According to LAK on r2SCAN geometries, a Ga atom (bonded to 4 O; 3.61 Å from the defect) at interstitial H (charge -1; as H on metal; nearest metals Zn at 1.7 Å, In at 1.8 Å, In at 2.8 Å, Ga at 3.3 Å and Zn at 3.5 Å) in a-InGaZnO4 (cooling rate 3 K/ps) (remark: such values missed their lab check; a learned potential made the glass; usually not the lowest form at this charge) has a quadrupole coupling C_Q of ⁷¹Ga of 14.9 MHz.